ωB97X-D3(BJ) run on gaseous CClI2, name: chlorodiiodomethyl radical finished: C-Cl distance = 1.694 Å, C-I distance (center to ligand) = 2.044 Å, Cl-C-I angle = 119 degrees, I-C-I angle = 120 degrees